First-principles data

W at the Mo(110)/N-terminated wurtzite AlN(000-1) coincidence interface, 1 solute per 0.84 nm², 6:5 surface unit cell match, twist angle 19.5°, AlN strain 1.4% and -0.6%; RPBE (remark: the same calculation in r2SCAN missed its lab check; an idealized interface, with no sites tried inside the AlN; includes a transfer of charge that parted faces wouldn't have); Rice-Wang embrittlement energy per solute atom, signed negative for embrittlers and positive for cohesion enhancers, solute ending up on the AlN fracture surface: -2.19 eV